According to r2SCAN meta-GGA, La2Co2Cl (P-6m2) has a reflectivity (450 nm) of 42 %, a reflectivity (550 nm) of 47 %, a reflectivity (633 nm) of 43 % and a reflectivity (650 nm) of 40 %.